DFT results

formula & space group & theory & formation energy per atom [eV atom⁻¹] \\
\hline
Ti$_{2}$MnBr$_{8}$ & C2/m, No. 12 & r2SCAN+U+rVV10 & -1.36 \\
HfAl$_{2}$ZnN$_{4}$ & P6$_{3}$mc, No. 186 & r2SCAN meta-GGA & -1.39 \\
Ca1 Mo1 O7 W1 & P$\bar{1}$, no. 2 & r2SCAN meta-GGA & -2.46 \\
Cs4TlBr5 & C2/m & r2SCAN+rVV10 & -1.83 \\
lithium chromium oxide & Fd-3m, No. 227 & r2SCAN meta-GGA & -2.43 \\
MnCaNa$_{2}$Cl$_{6}$ & R-3, No. 148 & r2SCAN+U & -2.13 \\
YZrMn4 & F-43m & r2SCAN meta-GGA & -0.06 \\
GaSeBr & Pnma, No. 62 & r2SCAN+rVV10 & -0.83 \\
GaAgCs$_{2}$F$_{6}$ & R-3m, No. 166 & r2SCAN+rVV10 & -2.73 \\
Re$_{2}$Gd$_{2}$I & P6$_{3}$/mmc, No. 194 & r2SCAN+rVV10 & -0.51 \\
UKS$_{2}$ & R-3m, No. 166 & r2SCAN+rVV10 & -1.78 \\
AlPd$_{2}$NaO$_{6}$ & P-31m, No. 162 & r2SCAN+rVV10 & -1.45 \\